DFT results

zinc-blende AlP in F4̄3m, point defect Cr(Al) by r2SCAN => distance from the Cr atom to its nearest neighbour, P (charge +1) 2.33 Å, displacement of the Cr atom from the lattice site (charge +1) 0.05 Å, distance from the Cr atom to its nearest neighbour, P (charge 0) 2.37 Å, displacement of the Cr atom from the lattice site (charge 0) 0.07 Å, distance from the Cr atom to its nearest neighbour, P (charge -1) 2.39 Å, displacement of the Cr atom from the lattice site (charge -1) 0.01 Å